First-principles data

Formula & Space group & System & Method & Remark & Result \\
\hline
cubic Cs2TaBr6 & Fm-3m & neutral Ta-site vacancy (V_Ta), 36-atom cell, μ_i = μ_i(pure element) & MACE-MPA-0 (machine-learned potential) & - & formation energy 3.5 eV \\
tetragonal Ba2MgAu3Zn4 & P-4m2 & neutral interstitial Ba (Ba_i), 30-atom supercell & HSE12s & - & DOS near E_F (about ±0.4 eV) 0.456 states/eV per atom \\
PbCN2 & Pnma & - & HSE12s & - & computed lowest direct band-gap energy E_dir 2.875 eV \\
monoclinic NbSe2Br2 & C2/m & nanosheet, N = 2 layers & PET-OMAD-S+D3(BJ) (machine-learned potential) & - & cleavage energy 0.5 J m⁻² \\
KH2MnPO5 & Pmn21 & (100) surface, 8.5 Å film & mTASK & not the ground state & IP 4.7 eV \\
monoclinic In2BiSbO4 & P2/m & - & LDA & doubtful & DOS near E_F (about ±0.4 eV) 0.184 states/eV per atom \\
trigonal TaSi2 & P3112 & Re-for-Si substitution (Re_Si), 1/18 substitution & r²SCAN+SOC & - & DOS near E_F (about ±0.4 eV) 0.332 states/eV per atom \\
orthorhombic AgAl3 & Pmmn & (100) face, slab thickness = 8.7 Å & vdW-DF-cx & doubtful: it includes the strain energy of another functional's geometry & surface energy σ 1.3 J m⁻² \\
SrLaIr2Ga2 & P-3m1 & Pt substituting for Ir, 1 in 8 & SCAN+rVV10 & - & DOS near E_F (about ±0.4 eV) 0.550 states/eV per atom \\
orthorhombic MgZn4S4Se & Imm2 & - & BEEF-vdW & - & hole effective mass (harmonic mean over directions) 0.483 m0 \\
monoclinic Ba3Pd2Cu2 & C2/m & (010) face, slab thickness = 10.9 Å & HISS & - & computed band gap E_g 0.0 eV \\
monoclinic MgCd3Zn2Te6 & Cm & - & r2SCAN & - & computed band gap E_g 1.4 eV \\
monoclinic CrIrNi & P21/m & (010) face, slab thickness = 4.2 Å & PBEsol & - & surface energy σ 2.7 J m⁻² \\
hexagonal KZnSb & P-6m2 & neutral K-site vacancy (V_K), 24-atom supercell & vdW-DF & - & computed ε(lowest unoccupied) − ε(highest occupied) 0.000 eV \\
tetragonal SiS2 & I-42d & Fe substituting for Si, 1 in 8 & LDA+U & - & total spin magnetic moment of the cell 4 μ_B; maximum spin magnetic moment on a single atom 3.479 μ_B \\
trigonal Ag5Cu4 & P-3m1 & - & EAM (force field) & - & Hill-averaged shear modulus G_H 41.23 GPa; VRH Young's modulus 111.9 GPa; C11 216.7 GPa; C12 108.3 GPa; C13 85.21 GPa; C33 191.9 GPa \\
rhombohedral Pd3NiS8 & R-3m & - & rev-vdW-DF2 & - & cell volume per atom 19 A^3/atom \\
monoclinic MgV2O2F8 & C2/m & nanosheet, N = 3 layers & r²SCAN+rVV10 & - & electron affinity (EA) 6.4 eV \\
trirutile Ta2VO6 & - & - & HSE06 & not the ground state & computed band gap E_g 1.4 eV \\
CdI2-type CaI2 & - & nanosheet, 1-layer slab & HSE06+D3 & - & conduction-band effective mass 0.57 m0 \\
B2 MgTb & - & Mn-for-Mg substitution (Mn_Mg), x_Mn = 12.5% & r2SCAN & - & DOS near E_F (about ±0.4 eV) 2.139 states/eV per atom; spin polarization P close to the Fermi level -58.44 %; total spin magnetic moment of the cell 56.12 μ_B; maximum spin magnetic moment on a single atom 6.128 μ_B \\
G-phase Ti6Ni7Al16 & - & - & LDA & - & DOS near E_F (about ±0.4 eV) 0.444 states/eV per atom \\
Ca2AgInSe4 & I-42m & - & r2SCAN & - & hole effective mass (harmonic mean over directions) 3.645 m0; Hill-averaged shear modulus G_H 6.21 GPa; VRH Young's modulus 17.71 GPa; C11 44.94 GPa; C12 38.90 GPa; C13 37.15 GPa \\
La2Rh4ZnGe3 & P-4m2 & neutral Rh-on-Ge antisite (5-fold site), 30-atom cell & r²SCAN+SOC & - & DOS near E_F (about ±0.4 eV) 0.567 states/eV per atom \\